Crystal	Symmetry	Case	Method	Remark	Result
Sr2ZnGeN	P21/m	(010) surface, 7.5 Å film	r2SCAN meta-GGA	-	density of states within about 0.2 eV of the Fermi level 0.692 states/eV per atom
Ti5O2	C2/c	(001) surface, 5.4 Å film	HSE06 hybrid DFT	doubtful: it includes the strain energy of another functional's geometry	surface energy 2.1 J/m²
Ge5C	P-3m1, No. 164	neutral native C interstitial (C_i), 36 atoms/cell	HSE06 hybrid DFT	-	largest spin moment on one atom 0.003 μB
NdSeF	P4/nmm, No. 129	-	HSE06 hybrid DFT	-	net magnetic moment 1.0 μB per atom
Zr4Al	I4/m	(110) surface, 5.0 Å film	DFT (PBEsol)	-	computed band gap 0.0 eV
SrCuCo2F8	Cmmm, No. 65	-	MVS	-	largest spin moment on one atom 2.892 μB
K2CuNbSe4	Fddd	(010) surface, 6.7 Å film	HISS	doubtful: it includes the strain energy of another functional's geometry	surface energy 0.2 J/m²
Ti2VMo2	-	slab model of the (0001) surface, roughly 14 angstroms thick, using the ordered phase's crystallographic axes, outermost titanium atoms replaced by niobium	DFT (PBEsol)	-	mean distance to the nearest neighbour 2.596 Å; height between the outermost atoms 12.25 Å; distance from a replaced site to the nearest atom of the rest of the film 2.547 Å
FeCo7	P-6m2	(11-20) surface, 6.1 Å film	HISS	doubtful: it includes the strain energy of another functional's geometry	surface energy 1.1 J/m²
NbV2Ga2	-	slab model of the (001) surface, thickness ≈ 10 Å, indexed as {110} in the underlying tetragonal cell	HSE06 hybrid DFT	-	computed band gap 0.0 eV
YCuSi	P63/mmc	Zn substituting for Si, 1 in 8	HSE06 hybrid DFT	-	substitution energy 1.6 eV
MgLa2VO6	R-3	(11-20) surface, 11.1 Å film	HSE06 hybrid DFT	-	net magnetic moment 0.1 μB per atom
In3GaPSb3	P1, No. 1	-	HSE06 hybrid DFT	-	computed widest gap near the Fermi level 0.356 eV; computed gap between filled and empty levels 0.356 eV
Pt4Zn3Ga	I4/mmm	(100) surface, 6.0 Å film	r2SCAN meta-GGA	-	work function 4.7 eV
(100)-oriented VAlO3 surface	P2_1/m, No. 11	thickness t = 9.8 Å	DFT (PBEsol)	not the ground state	largest spin moment on one atom 1.587 μB
Hg2TeS	P1, No. 1	-	SCAN+rVV10	doubtful: it includes the strain energy of another functional's geometry	energy of mixing from HgTe and HgS in the P3221 structure 29.76 meV/atom
NbPtCu4	F-43m, No. 216	Au on the Cu site (Au_Cu), 1/16 substitution	r2SCAN meta-GGA	-	density of states within about 0.4 eV of the Fermi level 0.476 states/eV per atom
Fe2Pt3Al	Cmmm, No. 65	-	rVV10+SOC	-	net magnetic moment 1.0 μB per atom
(110)-oriented GdNbO4 surface	C2/c, No. 15	thickness t = 4.8 Å	r2SCAN meta-GGA	-	electron affinity 1.9 eV
VPd5Au2	I4/mmm	(100) surface, 7.9 Å film	HSE06 hybrid DFT	-	density of states within about 0.2 eV of the Fermi level 0.316 states/eV per atom; spin polarisation near the Fermi level 23.47 %; largest spin moment on one atom 1.825 μB
CuBC4N4	P-43m, No. 215	Ga on the Cu site (Ga_Cu), 1/4 substitution	HSE06 hybrid DFT	-	computed widest gap near the Fermi level 3.458 eV; computed gap between filled and empty levels 0.241 eV; net spin moment of the cell 2 μB; largest spin moment on one atom 0.147 μB
BaPd2Sn2	P4/nmm, No. 129	-	HISS+SOC	-	computed band gap 0.0 eV
H2NiSeO5	C2/c, No. 15	neutral vacancy on the O sublattice (V_O) (next to 2 H), 36 atoms/cell	MS-B86bl	-	net spin moment of the cell 8 μB; largest spin moment on one atom 1.690 μB; median energy of the optical transitions 9.168 eV
NbVO5	P21/m	-	CHGNet 0.3.0 (machine-learned potential)	-	volume 14 Å³ per atom
LiPoO2Br	P21/m	(010) surface, 8.2 Å film	BEEF-vdW	-	ionization potential 6.6 eV
Co3Zn	P-6m2	(11-20) surface, 7.5 Å film	HSE12s	-	computed band gap 0.0 eV
CuGa3P2Te2	P-4m2, No. 115	-	r2SCAN meta-GGA	-	volume 24 Å³ per atom
FePd2Cu	P4/mmm, No. 123	-	optPBE-vdW	-	density of states within about 0.2 eV of the Fermi level 0.729 states/eV per atom; mean Fermi velocity 3.987 10⁵ m/s; spin polarisation near the Fermi level -58.09 %; largest spin moment on one atom 2.995 μB
MnNiCu2	I4/mmm, No. 139	vanadium on the Mn site, 1/9 substitution	r²SCAN+rVV10	-	substitution energy 0.7 eV
(11-20)-oriented Sr2CuGa surface	R3m, No. 160	thickness t = 6.5 Å	DFT (PBEsol)	-	work function 2.9 eV
(001)-oriented AgCu3In surface	P-1, No. 2	thickness t = 6.1 Å	HSE06 hybrid DFT	-	computed band gap 0.0 eV
La3IrAu	Cmcm, No. 63	neutral vacancy on the Ir sublattice (V_Ir), 30-atom supercell, referenced to the pure elements	SevenNet-l3i5 (machine-learned potential)	-	formation energy 1.9 eV